First-principles data

Fe3Pt12Al (P4/mmm, No. 123) | DFT-r2SCAN (remark: not the ground state) | formation energy -0.4 eV per atom
La2AgPb (Fm-3m) | r2SCAN+rVV10 | formation energy -0.5 eV per atom
ScIn2AlN4 (I4/mmm, No. 139) | RPA@r2SCAN | formation energy -0.7 eV per atom
V4AuAlSi2 (P-6m2) | DFT-PBEsol | formation energy 0.1 eV per atom
MgPb3S2Se2 (R3m, No. 160) | DFT-r2SCAN | formation energy -0.9 eV per atom
CdPbO3 (R-3, No. 148) | DFT-HSE06 | formation energy -1.0 eV per atom
ScGaB2O6 (R-3, No. 148) | DFT-PBEsol | formation energy -2.6 eV per atom
Zr3TaC2 (C2/m, No. 12) | r2SCAN+rVV10 (remark: doubtful: it includes the strain energy of another functional's geometry) | formation energy -0.7 eV per atom
HfSTe (P21/m, No. 11) | rev-vdW-DF2 | formation energy -1.3 eV per atom
Hf2CrPt (P4/mmm, No. 123) | DFT-HSE06 | formation energy -0.4 eV per atom
Hf3Pt (Pm-3n, No. 223) | MACE-MPA-0 (machine-learned potential) | formation energy -0.5 eV per atom
Cs2AlH5 (P4/mmm, No. 123) | SevenNet-l3i5 (machine-learned potential) | formation energy -0.2 eV per atom